First-principles data

According to DFT-r2SCAN, Na7Tl (Fm-3m, cubic) has a r2SCAN product λ⟨ω²⟩ of EPC constant and mean square phonon frequency of 20 meV² and an Allen-Dynes logarithmic average frequency ωln calculated with the r2SCAN functional of 4.2 meV. According to DFT-r2SCAN, EuGe2-type CaSi2 (P-3m1) has a r2SCAN product λ⟨ω²⟩ of EPC constant and mean square phonon frequency of 182 meV² and an ωln of 21.5 meV. At the DFT-r2SCAN level, PrPtSn (P-62m, hexagonal) shows a r2SCAN product λ⟨ω²⟩ of EPC constant and mean square phonon frequency of 26 meV² and an Allen-Dynes logarithmic average frequency ωln calculated with the r2SCAN functional of 10.0 meV. According to DFT-r2SCAN, Sc4Ga3Sn (Imm2, orthorhombic) has a r2SCAN product λ⟨ω²⟩ of EPC constant and mean square phonon frequency of 124 meV² and an Allen-Dynes logarithmic average frequency ωln calculated with the r2SCAN functional of 17.6 meV. At the DFT-r2SCAN level, NiPdSi2 (Pmc21) shows a r2SCAN product λ⟨ω²⟩ of EPC constant and mean square phonon frequency of 195 meV² and an Allen-Dynes logarithmic average frequency ωln calculated with the r2SCAN functional of 19.6 meV. According to DFT-r2SCAN, Ag3Al (R3, rhombohedral) has a r2SCAN product λ⟨ω²⟩ of EPC constant and mean square phonon frequency of 58 meV² and an Allen-Dynes logarithmic average frequency ωln calculated with the r2SCAN functional of 12.7 meV. At the DFT-r2SCAN level, Sc2AsSe (P63/mmc) shows a r2SCAN product λ⟨ω²⟩ of EPC constant and mean square phonon frequency of 168 meV² and an Allen-Dynes logarithmic average frequency ωln calculated with the r2SCAN functional of 22.4 meV. According to DFT-r2SCAN, Hf3InC2 (P63/mmc) has a r2SCAN product λ⟨ω²⟩ of EPC constant and mean square phonon frequency of 289 meV² and an Allen-Dynes logarithmic average frequency ωln calculated with the r2SCAN functional of 21.2 meV. At the DFT-r2SCAN level, D022 HfGa3 (I4/mmm) shows a r2SCAN product λ⟨ω²⟩ of EPC constant and mean square phonon frequency of 82 meV², an Allen-Dynes logarithmic average frequency ωln calculated with the r2SCAN functional of 14.3 meV and a depairing current density Jd of the defect-free crystal of 0.00 MA/cm². At the DFT-r2SCAN level, Tb5SbTe5 (C2/m) shows a r2SCAN product λ⟨ω²⟩ of EPC constant and mean square phonon frequency of 40 meV², an Allen-Dynes logarithmic average frequency ωln calculated with the r2SCAN functional of 10.7 meV and a thermodynamic critical magnetic field at 0 K of 0 mT. At the DFT-r2SCAN level, Ho3IrB7 (Cmcm, orthorhombic) shows a r2SCAN product λ⟨ω²⟩ of EPC constant and mean square phonon frequency of 733 meV² and an Allen-Dynes logarithmic average frequency ωln calculated with the r2SCAN functional of 36.8 meV. According to DFT-r2SCAN, YNiC (P42/mmc, tetragonal) has a r2SCAN product λ⟨ω²⟩ of EPC constant and mean square phonon frequency of 173 meV² and an Allen-Dynes logarithmic average frequency ωln calculated with the r2SCAN functional of 24.7 meV.